Simulation summary

At the rSCAN level, ScTaO4 (scandium tantalate) [No. 115] (remark: doubtful) shows an electron effective mass of 0.72 m_0.
At the GGA-PBEsol level, ordered ZnS0.8Se0.2 [No. 160] (+1% uniaxial strain along [1-100]) shows an electron effective mass of 0.15 m_0.
According to GGA-PBEsol, SnGeSi10 [No. 8] (-1% biaxial strain in the (100) plane) has an electron effective mass of 0.27 m_0.
At the GGA-PBEsol level, NaNCO [No. 160] shows an electron effective mass of 0.65 m_0.
According to r²SCAN, Sn2Ge2SeTe3 [No. 8] (remark: doubtful) has an electron effective mass of 0.19 m_0.
According to GGA-PBEsol, a 2D sheet of SnGeSSe (+2% uniaxial strain along a shortest lattice vector) has an electron effective mass of 0.16 m_0.
At the LAK level, CaZn3O4 [P3m1] shows an electron effective mass of 0.27 m_0.
According to GGA-PBE, TaVO5 [No. 11] (+1% uniaxial strain along [100], other dimensions held) has an electron effective mass of 2.37 m_0.